Calculated properties

Q: What does transition-state theory on rev-vdW-DF2//r2SCAN+rVV10 give for the reaction O-H* + HfCp2Cl2 → O-Hf(C5H5)Cl2* + CpH (HfCp2Cl2 = dichlorobis(cyclopentadienyl)hafnium) at a full inhibitor layer of acetic acid (bound by AcOH + OH* → C2H3O2* + H2O; 6.7 per nm²), less one molecule per cell, on amorphous HfO2 with 6.7 OH per nm² (1.19 nm² cell, gas at 10 Pa) (remark: not checked against measurements; a surface atom is drawn up, over an unknown barrier; from a constrained structure, not a true saddle; one patch of a glass that a learned potential made; the true top may be higher; with estimated vibrations)?
A: The activation energy for reaction out of the adsorbed state from the Arrhenius equation at 250 °C is 1.62 eV, the log10(k/s⁻¹) from the adsorbed state at 250 °C is -4.0, the log10 of the backward rate constant (s⁻¹) at 250 °C is -3.7 and the log10 of the reactive sticking coefficient at 250 °C is -16.2.